Calculated properties

With r²SCAN, we obtain for BaSi₄O₉ [Pbcm] a crystal density of 3.15 g/cc, a formation energy ΔE_cp relative to the most competing phases of 18 meV per atom and an energy of cohesion of 6.40 eV per atom.
With r2SCAN+U, we obtain for MoO(PO₄) [Cc] a calculated band gap E_g of 1.8 eV.
With r²SCAN, we obtain for CsTi₂W₅Si₁₄N₂₈ [Pm] a heat of formation of -1.1 eV per atom.
Calculations on Ba₃SrCu₈Te₈ [Pm] with HSE06 with spin-orbit coupling yield an offset of the lowest direct bandgap above the fundamental bandgap (HSE06 hybrid functional with spin–orbit interaction) of 0.00 eV and a decrease in the HSE06 bandgap on including SOC of 0.17 eV.
With r2SCAN+rVV10, we obtain for Ti₃O₃N [Pm3̄m] a heat of formation of -2.9 eV per atom.
With r²SCAN, we obtain for Rb2BaSn2O6 [I4/mmm] a cell volume per atom of 18 Å³ per atom.
With GGA-PBEsol, we obtain for Cs3Sc8Th3Se16 [P3m1] a modulus of rigidity of 25 GPa and a tensile modulus of 64 GPa.
Calculations on Li₂BiSbO₆ [P222₁] with r²SCAN yield a bulk modulus B of 100 GPa.
With r²SCAN, we obtain for ThTiSi [I4/mmm] a heat of formation of -0.6 eV per atom.
Calculations on Pd₁₅B₂ [P3] with r²SCAN yield a modulus of rigidity of 49 GPa and a tensile modulus of 134 GPa.
Calculations on Ca₂SbI [R3̄m] with r2SCAN+rVV10 yield a magnetic moment of 0.0 μB per atom.
With r2SCAN+rVV10, we obtain for AlOF [Pnma] a cell volume per atom of 10 Å³ per atom.
Calculations on Li₃Sb₄O₁₂ [P1̄] with r2SCAN+rVV10 yield a modulus of rigidity of 41 GPa and a tensile modulus of 107 GPa.
With r²SCAN, we obtain for Ru₃AlGe₂ [Cmmm] a heat of formation of -0.4 eV per atom.
With r2SCAN+U (on a learned potential's structures, which DFT didn't relax again where its forces were small, with any size correction from that potential's own relaxations), we obtain for Sr₂GeVO₆ [I4/mmm] (ion: H, by: interstitial, directions: 3) an E_m (H_i, 3D) of 0.48 eV.
With r²SCAN, we obtain for Hf₂GeSeS₄ [R3̄m] a magnetic moment of 0.0 μB per atom.
With r²SCAN, we obtain for a Heusler Co₂ZrAl(3 3 1) slab a vacuum work function of 3.7 eV.
With HSE06+D3, we obtain for Sm₂Mg₂NiCuBi₄ [R3m] (remark: 4f levels left out) a calculated band gap E_g of 0.0 eV.
With RPBE, we obtain for a Zr₂CO(1 0 0) slab [Fd3̄m] (slab: large) a ΔE_OH* (RPBE) of -1.60 eV.
Calculations on Bi₂₆MnThAsSe₁₈S₂ [P1] with r2SCAN+rVV10 (remark: the magnetic order is undecided) yield a maximum local magnetic moment of 4.42 μB, a volume magnetization μ_0M of 0.04 T, an abs((N_↑ − N_↓)/(N_↑ + N_↓)) at E_F of 4 % and a FM stabilisation energy against the most favourable competing order of 0.0 meV per magnetic atom.
With r2SCAN+D4, we obtain for BiTe₂ [C2/m] a cell volume per atom of 36 Å³ per atom.
Calculations on a ZrTaIr₂SnSb(2 0 1) slab [P4̄m2] with r²SCAN (remark: may be polar) yield a specific surface energy of 2.1 J/m2.
Calculations on NaLa2Al3Hf2O12 [I41/acd] with HSE yield a magnetic moment of 0.0 μB per atom.
Calculations on Zr₄CoGa [P4/mcc] with r²SCAN yield a maximum local magnetic moment of 0.54 μB, a volume magnetization μ_0M of 0.00 T, an abs((N_↑ − N_↓)/(N_↑ + N_↓)) at E_F of 0.00 % and a FM stabilisation energy against the most favourable competing order of -4 meV per magnetic atom.